iron digermanide in P4_2/mnm, no. 136 by rSCAN → heat of formation 0.1 eV per atom
Pt4Cu3Sn in I4/mmm, no. 139 by LDA (remark: doubtful: it includes the strain energy of another functional's geometry) → heat of formation -0.2 eV per atom